HSE06 hybrid DFT gives a Bi dopant on a Sb site (Bi_Sb) in SrRu4Sb12 [No. 204] (substitution level 1/24) a substitution energy of 0.5 eV. PET-MAD-S 1.6 (machine-learned potential) predicts that a Ga dopant on a Si site (Ga_Si) in SiGe [No. 59] (substitution level 1/16) has a substitution energy of 0.0 eV. r²SCAN+SOC predicts that a Mo dopant on a Cu site (Mo_Cu) in stannite-type Cu2HgSnSe4 (substitution level 1/8) (remark: doubtful: it includes the strain energy of another functional's geometry) has a substitution energy of 2.2 eV. HSE06 hybrid DFT predicts that a Nb dopant on an Al site (Nb_Al) in alpha-AgAlO2 (substitution level 1/13) (remark: doubtful: it includes the strain energy of another functional's geometry) has a substitution energy of 3.5 eV.